B2 RhIn was studied in DFT (LDA), where its E_f equals -0.44 eV per atom.

Within DFT (r2SCAN), AgCuZrS3 (#63) is found to have a hole effective mass (harmonic mean over directions) of 0.632 m_0.

EuCuSeF (#129) was studied in MS-PBEl, where its electronic DOS in a window of about ±0.4 eV centered on the Fermi energy equals 1.705 states/eV per atom, its spin polarisation in the vicinity of the Fermi level equals 99.95 % and its maximum atom-resolved spin moment equals 6.639 Bohr magnetons.

Cr4CoRh (#216) (superlattice with 1/1 periodicity) was studied in DFT (PBEsol), where its E_f equals 0.12 eV per atom.